Mg4Pd2In5 (P2/m) by r2SCAN -> field gradient Vzz (Pd) -2.76 ×10²¹ V/m², field gradient's asymmetry (Pd) 0.51, quadrupole coupling size (Pd) 44.1 MHz, highest NQR line (Pd) 12.6 MHz
FeTiF6 (P-1) by r2SCAN+U -> field gradient Vzz (Fe) 19.4 ×10²¹ V/m², field gradient's asymmetry (Fe) 0.04, field gradient Vzz (Ti) 1.89 ×10²¹ V/m², field gradient's asymmetry (Ti) 0.16, quadrupole coupling size (Ti) 11.3 MHz, highest NQR line (Ti) 2.41 MHz
K2Fe(TeO4)2·2H2O (P-1) by r2SCAN+U -> field gradient Vzz (Te) -5.10 ×10²¹ V/m², field gradient's asymmetry (Te) 0.87
Y3Zr2Zn3 (Immm) by r2SCAN -> field gradient Vzz (Zr) 6.17 ×10²¹ V/m², field gradient's asymmetry (Zr) 0.84, quadrupole coupling size (Zr) 26.2 MHz, highest NQR line (Zr) 7.13 MHz
La4Al (I4/m) by r2SCAN -> field gradient Vzz (La) -12.4 ×10²¹ V/m², field gradient's asymmetry (La) 0.44, quadrupole coupling size (La) 61.6 MHz, highest NQR line (La) 12.9 MHz, field gradient Vzz (Al) -0.16 ×10²¹ V/m², field gradient's asymmetry (Al) 0.00
CuZnGaF6 (P-31c) by r2SCAN -> field gradient Vzz (F) -8.72 ×10²¹ V/m², field gradient's asymmetry (F) 0.64
SrCaLaBiO6 (P-4n2) by r2SCAN -> field gradient Vzz (Sr) 9.17 ×10²¹ V/m², field gradient's asymmetry (Sr) 0.92, quadrupole coupling size (Sr) 67.6 MHz, highest NQR line (Sr) 10.5 MHz, field gradient Vzz (Ca) -1.09 ×10²¹ V/m², field gradient's asymmetry (Ca) 0.00
NZP-type cesium zirconium phosphate by r2SCAN -> field gradient Vzz (Cs) -11.2 ×10²¹ V/m², field gradient's asymmetry (Cs) 0.00, quadrupole coupling size (Cs) 0.930 MHz, highest NQR line (Cs) 0.199 MHz, field gradient Vzz (Zr) -3.22 ×10²¹ V/m², field gradient's asymmetry (Zr) 0.00
SrCo2Ga2 (I4/mmm) by r2SCAN -> field gradient Vzz (Sr) -6.37 ×10²¹ V/m², field gradient's asymmetry (Sr) 0.00, quadrupole coupling size (Sr) 47.0 MHz, highest NQR line (Sr) 7.83 MHz, field gradient Vzz (Co) 1.66 ×10²¹ V/m², field gradient's asymmetry (Co) 0.00
C10H13ClN2O3S (P21) by r2SCAN+rVV10 -> field gradient Vzz (S) 5.78 ×10²¹ V/m², field gradient's asymmetry (S) 0.10, quadrupole coupling size (S) 9.69 MHz, highest NQR line (S) 4.86 MHz, field gradient Vzz (Cl) 34.8 ×10²¹ V/m², field gradient's asymmetry (Cl) 0.12
Ba3Rh4Ge16 (I4/mmm) by r2SCAN -> field gradient Vzz (Rh) 2.87 ×10²¹ V/m², field gradient's asymmetry (Rh) 0.18
BaAg2SiSe3S (P1) by r2SCAN+rVV10 -> field gradient Vzz (S) 9.58 ×10²¹ V/m², field gradient's asymmetry (S) 0.80, quadrupole coupling size (S) 16.1 MHz, highest NQR line (S) 8.86 MHz
YScMgRu (P4mm) by r2SCAN -> field gradient Vzz (Mg) -0.29 ×10²¹ V/m², field gradient's asymmetry (Mg) 0.00, quadrupole coupling size (Mg) 1.38 MHz, highest NQR line (Mg) 0.413 MHz, field gradient Vzz (Ru) 4.07 ×10²¹ V/m², field gradient's asymmetry (Ru) 0.00
Y5Ni2Zn (I4/mcm) by r2SCAN -> field gradient Vzz (Ni) -4.17 ×10²¹ V/m², field gradient's asymmetry (Ni) 0.16, quadrupole coupling size (Ni) 16.4 MHz, highest NQR line (Ni) 8.21 MHz, field gradient Vzz (Zn) -0.28 ×10²¹ V/m², field gradient's asymmetry (Zn) 0.00
Ba2Pd2Bi (C2/c) by r2SCAN+rVV10 -> field gradient Vzz (Ba) 8.50 ×10²¹ V/m², field gradient's asymmetry (Ba) 0.72, quadrupole coupling size (Ba) 48.5 MHz, highest NQR line (Ba) 26.3 MHz, field gradient Vzz (Pd) 14.8 ×10²¹ V/m², field gradient's asymmetry (Pd) 0.43
Rb2KCrBr6 (P21/c) by r2SCAN+U+rVV10 -> field gradient Vzz (Rb) -1.83 ×10²¹ V/m², field gradient's asymmetry (Rb) 0.28, quadrupole coupling size (Rb) 5.92 MHz, highest NQR line (Rb) 3.00 MHz, field gradient Vzz (K) -0.29 ×10²¹ V/m², field gradient's asymmetry (K) 0.79
La2RhCu3Ge4 (P-4m2) by r2SCAN -> field gradient Vzz (La) -2.41 ×10²¹ V/m², field gradient's asymmetry (La) 0.15, quadrupole coupling size (La) 12.0 MHz, highest NQR line (La) 2.57 MHz, field gradient Vzz (Rh) -2.94 ×10²¹ V/m², field gradient's asymmetry (Rh) 0.00
NaAgMg2Br6 (C2/c) by r2SCAN+rVV10 -> field gradient Vzz (Na) -0.42 ×10²¹ V/m², field gradient's asymmetry (Na) 0.16, quadrupole coupling size (Na) 1.07 MHz, highest NQR line (Na) 0.535 MHz, field gradient Vzz (Ag) -0.66 ×10²¹ V/m², field gradient's asymmetry (Ag) 0.45
Ba2CaCuGa2F14 (C2/c) by r2SCAN+U -> field gradient Vzz (Ga) -3.11 ×10²¹ V/m², field gradient's asymmetry (Ga) 0.78, quadrupole coupling size (Ga) 12.9 MHz, highest NQR line (Ga) 7.06 MHz
C20H28CuN10O8 (P-1) by r2SCAN+rVV10 -> field gradient Vzz (Cu) -7.43 ×10²¹ V/m², field gradient's asymmetry (Cu) 0.07, quadrupole coupling size (Cu) 39.5 MHz, highest NQR line (Cu) 19.8 MHz
TbAgSn (P63mc) by r2SCAN -> field gradient Vzz (Ag) 1.69 ×10²¹ V/m², field gradient's asymmetry (Ag) 0.00, field gradient Vzz (Sn) 6.08 ×10²¹ V/m², field gradient's asymmetry (Sn) 0.00
Na3Ag2IrO6 (C2/m) by r2SCAN -> field gradient Vzz (Ag) 5.14 ×10²¹ V/m², field gradient's asymmetry (Ag) 0.53
SrRhCu2 (R-3m) by r2SCAN -> field gradient Vzz (Cu) 4.24 ×10²¹ V/m², field gradient's asymmetry (Cu) 0.00, quadrupole coupling size (Cu) 22.5 MHz, highest NQR line (Cu) 11.3 MHz
CaCo2Ge2 (I4/mmm) by r2SCAN -> field gradient Vzz (Ca) -1.56 ×10²¹ V/m², field gradient's asymmetry (Ca) 0.00, quadrupole coupling size (Ca) 1.54 MHz, highest NQR line (Ca) 0.329 MHz, field gradient Vzz (Co) -2.77 ×10²¹ V/m², field gradient's asymmetry (Co) 0.00
Ba2CrH6 (Fm-3m) by r2SCAN -> field gradient Vzz (Ba) 0.00 ×10²¹ V/m², field gradient Vzz (Cr) 0.00 ×10²¹ V/m², field gradient Vzz (H) 0.45 ×10²¹ V/m², field gradient's asymmetry (H) 0.00, quadrupole coupling size (H) 0.031 MHz, highest NQR line (H) 0.023 MHz
Y2GeSe4 (Fd-3m) by r2SCAN+rVV10 -> field gradient Vzz (Y) -0.93 ×10²¹ V/m², field gradient's asymmetry (Y) 0.00, field gradient Vzz (Ge) 0.00 ×10²¹ V/m², field gradient Vzz (Se) 14.8 ×10²¹ V/m², field gradient's asymmetry (Se) 0.00
SrNi2Ga2 (Fddd) by r2SCAN -> field gradient Vzz (Sr) -5.01 ×10²¹ V/m², field gradient's asymmetry (Sr) 0.87, quadrupole coupling size (Sr) 37.0 MHz, highest NQR line (Sr) 5.76 MHz, field gradient Vzz (Ni) -1.49 ×10²¹ V/m², field gradient's asymmetry (Ni) 0.37
TlLaGeS4 (P21/m) by r2SCAN+rVV10 -> field gradient Vzz (Ge) -3.02 ×10²¹ V/m², field gradient's asymmetry (Ge) 0.48, quadrupole coupling size (Ge) 14.3 MHz, highest NQR line (Ge) 2.34 MHz
Ti2SbS6 (C2/m) by r2SCAN+rVV10 -> field gradient Vzz (Ti) -1.54 ×10²¹ V/m², field gradient's asymmetry (Ti) 0.04, quadrupole coupling size (Ti) 9.22 MHz, highest NQR line (Ti) 1.98 MHz, field gradient Vzz (Sb) 2.37 ×10²¹ V/m², field gradient's asymmetry (Sb) 0.32
Ca3Ga2 (P4/mbm) by r2SCAN -> field gradient Vzz (Ga) 7.69 ×10²¹ V/m², field gradient's asymmetry (Ga) 0.31, quadrupole coupling size (Ga) 31.8 MHz, highest NQR line (Ga) 16.2 MHz
CdPSe2S (C2/m) by r2SCAN+rVV10 -> field gradient Vzz (S) 17.6 ×10²¹ V/m², field gradient's asymmetry (S) 0.09, quadrupole coupling size (S) 29.6 MHz, highest NQR line (S) 14.8 MHz
ScW2Tc3 (P4/mmm) by r2SCAN -> field gradient Vzz (Sc) 0.18 ×10²¹ V/m², field gradient's asymmetry (Sc) 0.00, quadrupole coupling size (Sc) 0.939 MHz, highest NQR line (Sc) 0.201 MHz, field gradient Vzz (W) 1.72 ×10²¹ V/m², field gradient's asymmetry (W) 0.00